Computed values

Calculations on monoclinic PbGe₃O₈ in P2/m with DFT-PBEsol yield a volume of 10.5 Å³/atom. Calculations on tetragonal BeCdGe₂Bi₄ in I4̄ (lattice fixed to that of BeCdSn₂Bi₄) with DFT-r2SCAN yield a density of states within about 0.2 eV of the Fermi level of 0.118 states/eV per atom.